Computed values

Q: What does r²SCAN give for intermetallic Sc₃ZnIn in #63?
A: The DOS at the Fermi level is 0.52 per eV per atom.

Q: What does r2SCAN+rVV10 give for Bi₆MnTe₁₀ (bismuth manganese telluride) in #166?
A: The bismuth 6s occupation number per atom is 2.0, the centre of gravity of the occupied Bi 6s states with respect to the top of the valence band is -10.94 eV, the bismuth 6p occupation number per atom is 2.6, the manganese 3d occupation number per atom is 5.3, the centre of gravity of the occupied Mn 3d states with respect to the top of the valence band is -3.47 eV and the tellurium 5s occupation number per atom is 1.9.